DFT results

Formula, Symmetry, Case, Method, Remark, Lowest zone-center optical phonon frequency (negative if imaginary) [cm^-1]
AgAcPH, P4/nmm, +2.4% shear strain between [100] and [001], SevenNet-0 (machine-learned potential), -, 55.83
Sr4SnTe5, R-3m, -, MACE-MPA-0 (machine-learned potential), -, 28.18
RbCo2P2, "I4/mmm, #139", at the lattice parameters of CsCo2P2, r2SCAN, -, 69.42
ZrPt2SSe5, "P3m1, #156", "+2.25% [0001] uniaxial strain, lateral dimensions fixed", GFN1-xTB (tight binding), doubtful: it relaxed to a cell whose proportions differ from the given one's by over 8%, -28.76
Ti2Rh, I4/mmm, -, AM05, -, 179.3
CaSbN, "P2_1/m, #11", -, r2SCAN, -, 81.58
Rb2HfBr4I2, "C2/m, #12", -, PET-OMat-S (machine-learned potential), -, 17.29
Sb2Se2Te, R3m, "+2.4% uniaxial strain along [1-100], other dimensions held", r2SCAN+D3(BJ), -, 39.40
MoPd6Al, "P4/mmm, #123", -, PBEsol, -, 105.4
MgCd2Sn2Te5, "I-4m2, #119", -, AM05, -, -27.56
NiZnTe, "F-43m, #216", -, MACE-MPA-0 (machine-learned potential), -, 130.5
Zr3In, "P6_3/mmc, #194", -, HSE06, -, 100.2
InAlGa2S6, "Cm, #8", -, HSE06, -, 23.35
tetrapalladium sulfide, "P-42_1c, #114", "+3.6% [100] uniaxial strain, lateral dimensions fixed", PBEsol, -, 55.84
LaTiPt2Zn, "I-4m2, #119", "(100)-plane biaxial strain: +2.25%, cell clamped out of plane", SevenNet-l3i5 (machine-learned potential), -, 18.40
SrLaNi4, "F-43m, #216", -, PET-OMat-S (machine-learned potential), -, 101.1